Calculated properties

compound & space group & functional & result \\
\hline
Rb2PdF6 & P63mc & r2SCAN meta-GGA & elastic constant (C11) 44.3 GPa; elastic constant (C12) 17.0 GPa; elastic constant (C13) 16.2 GPa; elastic constant (C33) 37.0 GPa; elastic constant (C44) 11.8 GPa \\
Na$_{2}$ZrOsO$_{6}$ & Fm-3m, No. 225 & r2SCAN meta-GGA & states at Fermi level with spin-orbit coupling 0.29 per eV per atom; cohesive energy with spin-orbit coupling 5.42 eV/atom \\
Sc$_{6}$CO$_{5}$ & C2/m, No. 12 & r2SCAN meta-GGA & unscreened plasma energy of free electrons 5.21 eV; least unscreened plasma energy over polarisations 5.05 eV; lowest plasmon 2.86 eV; width of clear window above plasmon 0.32 eV; plasmonic quality −ε1/ε2 at 633 nm 3.8; sunlight absorbed by an opaque piece 24 % \\
PdTi$_{2}$S$_{4}$ & Fd-3m, No. 227 & r2SCAN meta-GGA & plasma frequency 1.35 eV; rms Fermi velocity 2.44 ×10⁵ m/s; resistivity times mean free path 70.7 ×10⁻¹⁶ Ω m² \\
Ba$_{7}$Ga$_{4}$As$_{9}$ & Pmmn, No. 59 & r2SCAN+rVV10 & mean Bader charge (Ba) 1.34 e; mean Bader charge (Ga) 0.54 e; mean Bader charge (As) -1.28 e \\
PaOBrCl & R3m, No. 160 & r2SCAN+rVV10 & spin polarisation of current 100 % \\
Y6As2PTe3 & C2/m & r2SCAN+rVV10 & computed band gap with spin-orbit coupling 0.00 eV \\
magnesium ultraphosphate & Cmce, No. 64 & r2SCAN meta-GGA & electrons per atom (filled shells, P 3p) 1.1; band centre from the valence band top (filled shells, P 3p) -5.98 eV; electrons per atom (filled shells, O 2p) 5.0; band centre from the valence band top (filled shells, O 2p) -3.12 eV \\
RbIn$_{3}$Cr$_{2}$O$_{8}$(OH)$_{6}$ & R-3m, No. 166 & r2SCAN + SOC & valence spin splitting 0.00 meV; valence spin splitting coefficient α 0.00 eV Å; conduction spin splitting 0.00 meV; conduction spin splitting coefficient α 0.00 eV Å \\
Y$_{3}$IrIn$_{3}$Si$_{2}$ & P-62m, No. 189 & r2SCAN meta-GGA & mean interband ε2 from 800 to 2500 nm 11 \\
CrMoO$_{4}$ & Cmmm, No. 65 & r2SCAN+U shifted to the HSE06 gap & computed onset above band gap 0.78 eV; onset of direct absorption at 10 per μm 2.73 eV; direct absorption at 589 nm 1.7 per μm; efficiency of an ideal solar cell 0.5 μm thick by direct absorption 11.9 % \\
Mg$_{4}$PdAg$_{2}$Au & R-3m, No. 166 & r2SCAN meta-GGA & mean Bader basin volume (Mg) 5.9 Å³; mean Bader basin volume (Pd) 29.4 Å³; mean Bader basin volume (Ag) 26.3 Å³; mean Bader basin volume (Au) 32.5 Å³ \\